| Formula | Symmetry | System | Method | Result |
|---|---|---|---|---|
| PbGe2F6 | C2/m, #12 | (010) face, 13.9-Å-thick slab | HISS+SOC | calculated E_g (direct) 4.614 eV |
| ordered Zn0.75Cd0.25SiAs2 | C2, #5 | - | r2SCAN | average electron effective mass 0.15 m₀ |
| WSTe | P-6m2, #187 | As substituting for Te, substitution level 1/8 | rVV10 | substitution energy E_sub 0.24 eV |
| Hf2Ti2SnS10 | C2/m, #12 | freestanding sheet, thickness of 2 layers | SOGGA | ionization potential 6.22 eV |
| PtPd4Bi | - | (010) film, about 8 Å thick (on the ordered crystal's own axes), with Au for the outermost Pd | HSE12 | calculated band gap 0.00 eV |
| Ti4TaAl5 | P4/mmm | (110) surface, 5.9 Å film | HSE06 | density of electronic states g(E) within roughly 0.2 eV on either side of the Fermi level 0.655 states/eV per atom |
| Ta3FeCo7Sn | R3m, #160 | - | PBEsol | magnetization M 0.37 Bohr magnetons per atom |
| Co20Al3B6 | Fm-3m, #225 | O substituting for B, substitution level 1/6 | r2SCAN | density of electronic states g(E) within roughly 0.4 eV on either side of the Fermi level 0.764 states/eV per atom; spin polarization near E_F -53.98 %; net magnetic moment of the simulation cell (spin only) 26.4 μB; highest spin magnetic moment among all atomic sites 1.869 μB |
| V2Pt3S3Se7 | Cm | sheet, 1 layer | PBEsol | magnetization M 0.12 Bohr magnetons per atom |
| LuScS2Br2 | - | Te substituting for Br (next to 2 Lu) in a sheet, 1 in 12 | r2SCAN | substitution energy E_sub 2.84 eV |
| Ti4CuAl5 | P3m1, #156 | neutral vacancy on the Al sublattice (site 5 of 5), vs. pure elements, 40 atoms/cell | PBEsol | formation energy 2.56 eV |
| FePt6Cu | P4/mmm, #123 | - | r2SCAN | density of electronic states g(E) within roughly 0.4 eV on either side of the Fermi level 0.757 states/eV per atom; spin polarization near E_F -6.08 %; highest spin magnetic moment among all atomic sites 3.490 μB |